[r2SCAN+U shifted to the HSE06 gap] CoCuTeO6 (space group Pc): theoretical onset above band gap = 0.26 eV, onset of direct absorption at 10 per μm = 2.44 eV, direct absorption at 589 nm = 0.00 per μm, efficiency of an ideal solar cell 0.5 μm thick by direct absorption = 15.3 %
[r2SCAN shifted to the HSE06 gap] PuBa2TlO6 (space group C2/m): theoretical onset above band gap = 0.22 eV, onset of direct absorption at 10 per μm = 2.50 eV, direct absorption at 589 nm = 0.00 per μm, efficiency of an ideal solar cell 0.5 μm thick by direct absorption = 14.9 %
[r2SCAN+rVV10 shifted to the HSE06 gap] V2Se9 (space group C2/c): theoretical onset above band gap = 0.18 eV, onset of direct absorption at 10 per μm = 2.25 eV, direct absorption at 589 nm = 3.9 per μm, efficiency of an ideal solar cell 0.5 μm thick by direct absorption = 23.4 %
[r2SCAN+rVV10 shifted to the HSE06 gap] BiSe2 (space group C2/m): theoretical onset above band gap = 0.30 eV, onset of direct absorption at 10 per μm = 1.55 eV, direct absorption at 589 nm = 26 per μm, efficiency of an ideal solar cell 0.5 μm thick by direct absorption = 21.3 %
[r2SCAN shifted to the HSE06 gap] TiNpAgO6 (space group P-31c): theoretical onset above band gap = 0.07 eV, onset of direct absorption at 10 per μm = 2.05 eV, direct absorption at 589 nm = 14 per μm, efficiency of an ideal solar cell 0.5 μm thick by direct absorption = 22.7 %
[r2SCAN+rVV10 shifted to the HSE06 gap] BiCdBa2Sb (space group Cmc21): theoretical onset above band gap = 0.21 eV, onset of direct absorption at 10 per μm = 1.85 eV, direct absorption at 589 nm = 18 per μm, efficiency of an ideal solar cell 0.5 μm thick by direct absorption = 22.0 %
[r2SCAN+rVV10 shifted to the HSE06 gap] La2SrSe4 (space group Pnma): theoretical onset above band gap = 0.56 eV, onset of direct absorption at 10 per μm = 3.15 eV, direct absorption at 589 nm = 0.00 per μm, efficiency of an ideal solar cell 0.5 μm thick by direct absorption = 6.6 %
[r2SCAN shifted to the HSE06 gap] Tb2O2Te (space group I4/mmm) (remark: 4f levels left out): theoretical onset above band gap = 1.19 eV, onset of direct absorption at 10 per μm = 3.11 eV, direct absorption at 589 nm = 0.00 per μm, efficiency of an ideal solar cell 0.5 μm thick by direct absorption = 2.6 %
[r2SCAN+rVV10 shifted to the HSE06 gap] CeCs3Sb2Te6 (space group C2/m): theoretical onset above band gap = 0.86 eV, onset of direct absorption at 10 per μm = 3.01 eV, direct absorption at 589 nm = 0.029 per μm, efficiency of an ideal solar cell 0.5 μm thick by direct absorption = 5.7 %
[r2SCAN shifted to the HSE06 gap] NaEu(SO4)2 (space group P21/m): theoretical onset above band gap = 0.05 eV, onset of direct absorption at 10 per μm = 2.68 eV, direct absorption at 589 nm = 0.00 per μm, efficiency of an ideal solar cell 0.5 μm thick by direct absorption = 10.2 %
[r2SCAN+rVV10 shifted to the HSE06 gap] AsTe (space group C2): theoretical onset above band gap = 0.32 eV, onset of direct absorption at 10 per μm = 1.61 eV, efficiency of an ideal solar cell 0.5 μm thick by direct absorption = 23.6 %
[r2SCAN+rVV10 shifted to the HSE06 gap] Ca3Sr5Te8 (space group R-3m): theoretical onset above band gap = 0.86 eV, onset of direct absorption at 10 per μm = 3.35 eV, direct absorption at 589 nm = 0.00 per μm, efficiency of an ideal solar cell 0.5 μm thick by direct absorption = 2.0 %